Simulation summary

Q: What does transition-state theory on HSE06-D3(BJ)//r2SCAN+rVV10 give for H2 adsorbed on a full inhibitor layer of (dimethylamino)trimethylsilane (bound by SiMe3(NMe2) + H* → SiC3H9* + C2H7N; 2.5 per nm²) on a-HfO2 with an OH site density of 6.7 sites/nm² (1.19 nm² cell, gas at 10 Pa) (remark: r2SCAN+rVV10 missed its lab check on layers' densities and losses; one patch of a glass that a learned potential made)?
A: The log10 θ_mol,eq (fractional, non-reactive) at 250 °C is -7.5.

Q: What does transition-state theory on optB88-vdW//r2SCAN+rVV10 give for bis(cyclopentadienyl)dihydridomolybdenum adsorbed on a full inhibitor layer of acetic acid (bound by AcOH → C2H3O2* + ½ H2; 5.6 per nm²) on bare TiN(100) (1.78 nm² cell, gas at 10 Pa) (remark: not checked against measurements; with estimated vibrations)?
A: The log10 θ_mol,eq (fractional, non-reactive) at 250 °C is -7.7.

Task: estimate the transition-state theory on rev-vdW-DF2//r2SCAN+rVV10 result for aniline adsorbed on a-TiO2 with an OH site density of 4.1 sites/nm² (1.46 nm² cell, gas at 10 Pa) (remark: not checked against measurements; one patch of a glass that a learned potential made).
Answer: log10 θ_mol,eq (fractional, non-reactive) at 250 °C -4.0

Q: What does transition-state theory on rev-vdW-DF2//r2SCAN+rVV10 give for MoOF4 adsorbed on a full inhibitor layer of aniline (bound by aniline → C6H6N* + ½ H2; 2.6 per nm²), less one molecule per cell, on clean Mo(110) (1.54 nm² cell, gas at 10 Pa) (remark: not checked against measurements; with estimated vibrations)?
A: The log10 θ_mol,eq (fractional, non-reactive) at 400 °C is 0.0.

Task: estimate the transition-state theory on rev-vdW-DF2//r2SCAN+rVV10 result for tricarbonyl(trimethylenemethane)ruthenium adsorbed on a full inhibitor layer of pivalic acid (bound by tBuCOOH + OH* → C5H9O2* + H2O; 0.7 per nm²) on methylated amorphous SiO2 (a model of SiOCH), with 2.8 Si-CH3 and 1.4 OH per nm² (1.45 nm² cell, gas at 10 Pa) (remark: not checked against measurements; one patch of a glass that a learned potential made; the slab may have a lower form; with estimated vibrations).
Answer: log10 θ_mol,eq (fractional, non-reactive) at 250 °C -9.7

Task: estimate the transition-state theory on r2SCAN+rVV10 result for tetrakis(dimethylamido)hafnium adsorbed on a full inhibitor layer of HCOOH (bound by HCOOH → CHO2* + ½ H2; 7.6 per nm²) on clean Ru(0001) (1.57 nm² cell, gas at 10 Pa) (remark: not checked against measurements; with estimated vibrations).
Answer: log10 θ_mol,eq (fractional, non-reactive) at 250 °C -6.6

Q: What does transition-state theory on r2SCAN+rVV10 give for diethyl sulfide adsorbed on a-Si3N4 with 4.3 NH2/nm² and 4.3 NH/nm² (1.16 nm² cell, gas at 10 Pa) (remark: not checked against measurements; one patch of a glass that a learned potential made; the slab has a lower form)?
A: The log10 θ_mol,eq (fractional, non-reactive) at 250 °C is -6.6.

Q: What does transition-state theory on optB88-vdW//r2SCAN+rVV10 give for H2O adsorbed on a full inhibitor layer of bis(dimethylamino)dimethylsilane (bound by SiMe2(NMe2)2 + H* → SiC4H12N* + C2H7N; 1.8 per nm²) on a-Al2O3 with an OH site density of 7.2 sites/nm² (1.11 nm² cell, gas at 10 Pa) (remark: r2SCAN+rVV10 missed its lab check on layers' densities and losses; one patch of a glass that a learned potential made; the slab has a lower form)?
A: The log10 θ_mol,eq (fractional, non-reactive) at 250 °C is -5.8.

Task: estimate the transition-state theory on HSE06-D3(BJ)//r2SCAN+rVV10 result for tetrakis(dimethylamido)hafnium adsorbed on a full inhibitor layer of trimethoxy(propyl)silane (bound by Si(nPr)(OMe)3 + H* → SiC5H13O2* + CH4O; 1.6 per nm²) on a-Ta2O5 with an OH site density of 4.7 sites/nm² (1.27 nm² cell, gas at 10 Pa) (remark: not checked against measurements; one patch of a glass that a learned potential made; the slab has a lower form; with estimated vibrations).
Answer: log10 θ_mol,eq (fractional, non-reactive) at 250 °C -6.5

Q: What does transition-state theory on rev-vdW-DF2//r2SCAN+rVV10 give for HfCl4 adsorbed on a full inhibitor layer of 1,2,4-triazole (bound by triazole → C2H3N3*; 2.7 per nm²) on clean W(110) (1.48 nm² cell, gas at 10 Pa) (remark: not checked against measurements; with estimated vibrations)?
A: The log10 θ_mol,eq (fractional, non-reactive) at 250 °C is -0.4.

Q: What does transition-state theory on rev-vdW-DF2//r2SCAN+rVV10 give for MoCl5 adsorbed on a full inhibitor layer of acetic acid (bound by AcOH + OH* → C2H3O2* + H2O; 4.5 per nm²), less one molecule per cell, on hydroxylated m-ZrO2(-111) surface (4.5 bridging OH/nm²) (1.33 nm² cell, gas at 10 Pa) (remark: not checked against measurements; with estimated vibrations)?
A: The log10 θ_mol,eq (fractional, non-reactive) at 400 °C is -8.4.

Q: What does transition-state theory on rev-vdW-DF2//r2SCAN+rVV10 give for tetrakis(tert-butoxo)hafnium adsorbed on a full inhibitor layer of acetylacetone (enol) (bound by Hacac → C5H7O2* + ½ H2; 2.7 per nm²) on clean Cu(111) (1.48 nm² cell, gas at 10 Pa) (remark: not checked against measurements; the inhibitors move aside, over an unknown barrier; with estimated vibrations)?
A: The log10 θ_mol,eq (fractional, non-reactive) at 250 °C is -12.9.